Computed values

At the rev-vdW-DF2 level, AuSn3Sb2 [I4/mmm] shows a mean density of states in a window of roughly ±0.4 eV centred on E_F of 0.458 states/eV per atom.
According to rev-vdW-DF2, cubic Laves phase NbCo2 has a mean density of states in a window of roughly ±0.4 eV centred on E_F of 1.548 states/eV per atom.
At the DFT-LDA level, La4PSe2S [I4/mmm, #139] shows a mean density of states in a window of roughly ±0.4 eV centred on E_F of 0.435 states/eV per atom.
According to DFT-LDA, BaMnP [P4/nmm] has a mean density of states in a window of roughly ±0.4 eV centred on E_F of 0.900 states/eV per atom, a spin polarization near the Fermi level of -23.52 % and a highest spin magnetic moment among all atomic sites of 1.392 μ_B.